- TiMo₄ in No. 166: DFT (PBEsol) density of states within about 0.2 eV of the Fermi level 0.535 states/eV per atom
- RbAgAsCl₆ in No. 5, on the lattice of KAgAsCl6: HSE06 hybrid DFT (remark: doubtful: the average over energy may be far from the value at the Fermi level itself, and can even change the other way) density of states within about 0.2 eV of the Fermi level 0.512 states/eV per atom
- LaRh₂NiB in No. 123: TM density of states within about 0.2 eV of the Fermi level 0.166 states/eV per atom
- HfGe in No. 63: HSE06 hybrid DFT density of states within about 0.2 eV of the Fermi level 0.288 states/eV per atom
- ordered Sn₀.₅Ge₀.₂₅Si₀.₂₅ in No. 156, -0.75% biaxial strain in the (11-20) plane: r2SCAN meta-GGA density of states within about 0.2 eV of the Fermi level 0.204 states/eV per atom, mean Fermi velocity 4.386 10⁵ m/s, energy relative to the unstrained cell 1.057 meV/atom, mean in-plane stress, positive in tension -0.771 GPa
- Fe3Ni3Sb2As in P-6: MS0 (remark: not the ground state) density of states within about 0.2 eV of the Fermi level 0.463 states/eV per atom, spin polarisation near the Fermi level 9.42 %, largest spin moment on one atom 2.607 μB
- ZrNb₃C₄ in No. 139: DFT-LDA density of states within about 0.2 eV of the Fermi level 0.345 states/eV per atom
- TaCuGeSi in No. 129: r2SCAN meta-GGA density of states within about 0.2 eV of the Fermi level 0.219 states/eV per atom
- YMn₂Ga₂C in No. 123, -1% uniaxial strain along [100]: OFR2 density of states within about 0.2 eV of the Fermi level 0.563 states/eV per atom, spin polarisation near the Fermi level 23.08 %, largest spin moment on one atom 2.701 μB
- Hf₄AlN₂Te in No. 187: TM density of states within about 0.2 eV of the Fermi level 0.397 states/eV per atom
- BaSbAs in No. 38, at 4.5 GPa: DFT (PBEsol) (remark: doubtful) density of states within about 0.2 eV of the Fermi level 0.323 states/eV per atom
- Ca3In2Sn in Cmmm: HSE06 hybrid DFT (remark: doubtful) density of states within about 0.2 eV of the Fermi level 0.263 states/eV per atom
- MoAu₆Al in No. 123: HISS (remark: not the ground state) density of states within about 0.2 eV of the Fermi level 0.344 states/eV per atom, spin polarisation near the Fermi level -6.18 %, largest spin moment on one atom 3.355 μB
- copper(II) oxide in No. 131, on the lattice of AgO: r2SCAN meta-GGA density of states within about 0.2 eV of the Fermi level 0.627 states/eV per atom, mean Fermi velocity 2.698 10⁵ m/s, Drude plasma energy (mean over directions) 3.042 eV, Drude plasma energy (in the basal plane) 2.578 eV, Drude plasma energy (along c) 3.805 eV, resistivity times mean free path, ρλ (mean over directions) 15.84 10⁻¹⁶ Ω m²
- MnFe₂Pd in No. 139: DFT (PBEsol) (remark: not the ground state) density of states within about 0.2 eV of the Fermi level 0.837 states/eV per atom, mean Fermi velocity 3.540 10⁵ m/s, spin polarisation near the Fermi level -20.07 %, elastic constant C11 183.4 GPa, elastic constant C12 199.2 GPa, elastic constant C13 114.3 GPa
- SrLaO₄ in No. 8, +1.5% biaxial strain in the (100) plane: r2SCAN meta-GGA (remark: doubtful: the average over energy may be far from the value at the Fermi level itself, and can even change the other way) density of states within about 0.2 eV of the Fermi level 1.149 states/eV per atom